Calculated properties

[DFT-HSE06] Ba3CaSi2 in Ibam, Ba vacancy, site 4a at 0 0 0.25: (0/−) thermodynamic transition level above the valence band edge = 0.00 eV, (0/−) thermodynamic transition level below the conduction band edge = 0.34 eV, (−/2−) thermodynamic transition level above the valence band edge = 0.02 eV, (−/2−) thermodynamic transition level below the conduction band edge = 0.33 eV
[r2SCAN with HSE06 band edges] Bi2W2O9 in Pbcn, Bi on W's site: (0/−) thermodynamic transition level above the valence band edge = 0.71 eV, (0/−) thermodynamic transition level below the conduction band edge = 2.86 eV
[DFT-r2SCAN] amorphous Sc2O3, interstitial Cu, mean over sites (remark: the same calculation in HSE06 failed its lab check; a learned potential made the glass): (3+/2+) thermodynamic transition level above the valence band edge = 0.57 eV, (3+/+) thermodynamic transition level above the valence band edge = 1.02 eV
[r2SCAN with HSE06 band edges] double perovskite Sr2MgUO6, Mg vacancy defect (remark: further charges may be stable): (4+/2+) thermodynamic transition level above the valence band edge = 0.07 eV, (4+/2+) thermodynamic transition level below the conduction band edge = 3.97 eV, (2+/+) thermodynamic transition level above the valence band edge = 0.57 eV
[DFT-HSE06] β-silicon nitride, Si-site Y: (0/−) thermodynamic transition level above the valence band edge = 0.65 eV, (0/−) thermodynamic transition level below the conduction band edge = 5.12 eV
[r2SCAN+rVV10 with HSE06 band edges] alpha-TiNBr in Pmmn, interstitial H: (+/0) thermodynamic transition level above the valence band edge = 1.59 eV
[DFT-r2SCAN] 2H-MoS2 in P63/mmc, Nb on Mo's site next to interstitial H (remark: at or just beyond a band edge in HSE06): (0/−) thermodynamic transition level above the valence band edge = 1.11 eV
[r2SCAN with HSE06 band edges] YInO3 in P63cm, Mn on In's site (remark: further charges may be stable): (2+/+) thermodynamic transition level above the valence band edge = 0.87 eV, (2+/+) thermodynamic transition level below the conduction band edge = 2.70 eV, (+/0) thermodynamic transition level above the valence band edge = 1.43 eV, (+/0) thermodynamic transition level below the conduction band edge = 2.14 eV, (0/−) thermodynamic transition level below the conduction band edge = 0.17 eV